Calculated properties

Calculations on LaMn2GeSi [I4mm, No. 107] (ε_biax = +1.5% in the (001) plane) with WC yield a net magnetic moment μ of 0.71 Bohr magnetons per atom. With GGA-PBEsol, we obtain for NbPd [P4/nmm, No. 129] (remark: doubtful: differences from other cells or methods may come from unequal k-meshes, smearings or other settings) a single-crystal elastic constant C11 of 225.4 GPa, a single-crystal elastic constant C12 of 247.8 GPa, a single-crystal elastic constant C13 of 154.1 GPa, a single-crystal elastic constant C33 of 296.6 GPa and a single-crystal elastic constant C44 of 93.21 GPa. With HSE06, we obtain for MgPbP2 [I-42d] a cell volume per atom of 26.2 Å³/atom. With PET-MAD-S 1.6 (machine-learned potential), we obtain for KBaHgBi [F-43m, No. 216] a longitudinal sound velocity v_l (polycrystalline) of 2.524 km s⁻¹, a polycrystalline transverse sound velocity of 1.475 km s⁻¹ and a Debye temperature from elastic constants of 145.2 K. Calculations on GdTaS4 [C2/c, No. 15] with GGA-PBEsol yield a net magnetic moment μ of 1.17 Bohr magnetons per atom. With HSE06, we obtain for PbMg2S3 [P3m1, No. 156] a cell parameter a of 4.073 angstrom, a unit cell dimension c of 10.97 angstrom, a volumetric mass density of 3.710 g cm⁻³ and an average nearest-neighbor distance of 2.514 angstrom. Calculations on Rb2PbBr4 [C2/m, No. 12] (using the Rb2PbI4 cell parameters) with r²SCAN yield an average nearest-neighbor distance of 3.188 angstrom and an average distance from the Br site to its first coordination shell of 3.117 angstrom. Calculations on Ge3Si3N8 [R3] (+1.5% biaxial strain in the (0001) plane) with GGA-PBEsol (remark: without LO-TO splitting) yield a highest optical phonon frequency at Γ of 881 cm-1.